First-principles data

hexagonal CaMn2Ga9 (space group P6/mmm); r²SCAN; net moment 0.00 μB per atom
orthorhombic KLiZrO3 (space group Cmcm); r²SCAN; electron mass (along c) 0.49 m_e; electron mass (along a) 0.80 m_e
tetragonal LaIrAl6 (space group P4/mmm); r²SCAN (remark: metallic, and in good metals electrons carry most of the heat); electronic thermal conductivity by Wiedemann Franz at 300 K 40 W/(m K); bulk over shear modulus 1.71; longitudinal sound speed 5.71 km/s; transverse sound speed 3.28 km/s; mean sound speed 3.64 km/s; Debye temperature 403 K; minimum lattice thermal conductivity 0.95 W/(m K)
orthorhombic Pt2Cu5B (space group Pbam); r²SCAN; states at the Fermi level 0.31 per eV per atom
HfTa8Nb2 (space group C2/m); r²SCAN; absorption of a small sphere in water (400 to 700 nm) 19 μm²/μm³; absorption of a small sphere in water (700 to 1350 nm) 3.4 μm²/μm³
monoclinic Ca5Ni4 (space group C2/m); r²SCAN; interband ε2 (3 eV) 9.4; interband ε2 (5 eV) 2.5
orthorhombic CaLa2Ag (space group Immm); r²SCAN; colour CIELAB (L*) 85; colour CIELAB (a*) -3; colour CIELAB (b*) 5; colour CIELAB (C*) 6
MnWO3F2 (space group Cmcm); r2SCAN+U; electrons per atom (filled shells, Mn 3d) 5.1; band centre from the valence band top (filled shells, Mn 3d) -2.06 eV; electrons per atom (filled shells, W 5d) 3.0; band centre from the valence band top (filled shells, W 5d) -5.24 eV; electrons per atom (filled shells, O 2p) 4.8; band centre from the valence band top (filled shells, O 2p) -3.58 eV
trigonal LaMg2N2 (space group P-3m1); r²SCAN; colour CIELAB (L*) 48; colour CIELAB (a*) 8; colour CIELAB (b*) -11; colour CIELAB (C*) 13
orthorhombic Ba2MgZrSe5 (space group Cmc21); r2SCAN+rVV10; mean Bader charge (Ba) 1.45 e; mean Bader charge (Mg) 1.64 e; mean Bader charge (Zr) 2.07 e; mean Bader charge (Se) -1.32 e
orthorhombic Mg8Rh2Ag (space group Cmmm); r²SCAN; reflectance (450 nm) 58 %; reflectance (550 nm) 57 %; reflectance (633 nm) 59 %; reflectance (650 nm) 59 %
CaMg(PO4)F (space group C2/c); HSE; calculated band gap 7.69 eV
trigonal Ca3Mn2Cu2Sb4 (space group P-3m1); r²SCAN; largest spin moment within a sphere 4.22 μB
Ta5NbIr2 (space group P-4m2); r²SCAN; field gradient Vzz (Nb) 8.17 ×10²¹ V/m²; field gradient's asymmetry (Nb) 0.00; quadrupole coupling size (Nb) 63.2 MHz; highest NQR line (Nb) 10.5 MHz
FrCrMo2O8 (space group P-3m1); r2SCAN+U; energy above hull 0.0 meV/atom; density 4.26 g/cm³; formation energy with spin-orbit coupling -2.127 eV/atom
tetragonal Co4RuAl5 (space group P4/mmm); r²SCAN; resistivity times mean free path along worst axis 27.2 ×10⁻¹⁶ Ω m²
monoclinic cesium iron(III) diphosphate (space group P21/c); r2SCAN+U; mean spins with what they induce (Fe) 5 μB
monoclinic HfZr2Pd4P4 (space group Pm); r²SCAN (remark: metallic, and in good metals electrons carry most of the heat); bulk over shear modulus 2.21; longitudinal sound speed 5.40 km/s; transverse sound speed 2.87 km/s; mean sound speed 3.21 km/s; Debye temperature 373 K; minimum lattice thermal conductivity 0.95 W/(m K)
Tl2Pb3I8 (space group C2/m); r2SCAN+rVV10; field gradient Vzz (Tl) -5.90 ×10²¹ V/m²; field gradient's asymmetry (Tl) 0.42
rhombohedral Cs2Th(BO3)2 (space group R-3m); r²SCAN; distance to the next valence band 0.35 eV
orthorhombic Sr4In3Ge (space group Pmm2); r²SCAN; resistivity times mean free path along worst axis 421 ×10⁻¹⁶ Ω m²
monoclinic La2AlGe2 (space group C2/m); r²SCAN; wavelength (dip in reflectance) 400 nm; reflectance (dip in reflectance) 46 %
monoclinic FeNiPt (space group Cc); r²SCAN; field gradient Vzz (Fe) 2.15 ×10²¹ V/m²; field gradient's asymmetry (Fe) 0.74; field gradient Vzz (Ni) 3.29 ×10²¹ V/m²; field gradient's asymmetry (Ni) 0.25; quadrupole coupling size (Ni) 12.9 MHz; highest NQR line (Ni) 6.50 MHz
Li2InCrO4 (space group I-4m2); r2SCAN+U shifted to the HSE06 gap; onset of direct absorption at 1 per μm 4.61 eV; calculated onset above band gap 0.30 eV; onset of direct absorption at 10 per μm 5.54 eV; direct absorption at 589 nm 0.00 per μm; efficiency of an ideal solar cell 0.5 μm thick by direct absorption 0.0 %
orthorhombic Rb2HfS3 (space group Cmcm); r2SCAN+rVV10; mean Bader charge (Rb) 0.83 e; mean Bader charge (Hf) 2.15 e; mean Bader charge (S) -1.27 e
orthorhombic Ni6InSb (space group Pmm2); r²SCAN; elastic constant (C44) 70.8 GPa; elastic constant (C55) 41.1 GPa; elastic constant (C66) 69.2 GPa
tetragonal ScMnCu4Zn2 (space group P4/mmm); r²SCAN; resistivity times mean free path along worst axis 21.3 ×10⁻¹⁶ Ω m²
K6SI2Cl2 (space group C2/m); r2SCAN+rVV10; hole mass (at 5° from c) 20 m_e
monoclinic Sr3Co2IrO9 (space group C2); r²SCAN; Neel temperature 304 K; mean field temperature 617 K
orthorhombic ScHf2Ni4Ge4 (space group Immm); r²SCAN; nearest neighbours (Ni–Ge) 2.38 Å; nearest neighbours (Sc–Ge) 2.74 Å; nearest neighbours (Hf–Ni) 2.81 Å
monoclinic Na3LiPu2O6 (space group C2/m); r²SCAN; hole mass (at 3° from [10−1]) 9.7 m_e; hole mass (at 3° from [101]) 18 m_e
CaPtSn3 (space group I4mm); r²SCAN; resistivity times mean free path along worst axis 24.9 ×10⁻¹⁶ Ω m²